cobaltic chloride in R-3, #148, atomically thin sheet, 3-layer stack / DFT-LDA / ionization potential (IP): 6.6 eV
TiMo2Ga2 in P4/mbm, (101) surface, 9.1 Å film / DFT-LDA (remark: doubtful: the cells may differ in a second way, such as a distortion that only some of them made, so their differences needn't come from the stated change) / density of states within about 0.2 eV of the Fermi energy: 0.681 states/eV per atom
CdKRbSn in Amm2, #38 / DFT (r2SCAN) (remark: doubtful: the gap is so narrow that the bands may be inverted) / hole effective mass mh* harmonically averaged over directions: 0.784 m_0
Cd3HgTe4 in Amm2, #38, Se(Te) defect (next to 4 Cd), 1 in every 16 substituted / hybrid DFT (HSE06) / calculated max. energy gap near EF: 0.990 eV / calculated gap between the highest occupied and lowest unoccupied levels: 0.990 eV [experimental value: Cd0.75Hg0.25Te (alloy, F-43m): optical gap 1.03 eV (film, electrodeposited, annealed at 300 C, optical absorption)]